With DD-PBE0 on HSE06 geometries, we obtain for Al on Hf's site next to a vacancy of O in monoclinic HfO2 (P21/c) (charge 0, spin 1/2, on the O site with 3 Hf at a mean 2.08 Å, about C1 symmetry, nucleus: Hf with 7 O at 2.05 to 2.25 Å, 3.38 Å from the atom with the most spin) (remark: hardly checked against measurements for such a metal; the orbital term is left out, and may be large; the isotropic part lacks core polarization) an A_iso(¹⁷⁷Hf) of 20.9 MHz and a ¹⁷⁷Hf dipolar HFC A_dip (A∥ = A_iso + 2A_dip) of 0.44 MHz.